{"compound": "RuCo2Si", "space_group": "Fm-3m", "system": "on the lattice of Co2FeSi", "method": "DFT (PBE)", "mean distance to the nearest neighbour [Å]": 2.435, "mean distance from the Ru site to its 8 nearest neighbours [Å]": 2.435}